clean surface of InGaZnO4 in the amorphous phase, surface Ga atom (bonded to 3 O, and to F of the adsorbate; 1.6 Å below the adsorbate-free surface's top heavy atom) beside reacted F2 (split into F (on Ga and Zn) and F (on Zn)), coverage 0.86 per nm² | r2SCAN+rVV10 (remark: one small patch, and a learned potential made the glass; other products may be lower) | smallest bond length d(Ga–O) 1.79 Å | max. Ga-O bond distance 1.84 Å | interatomic distance of the Ga-F bond (substrate to adsorbate) 1.87 Å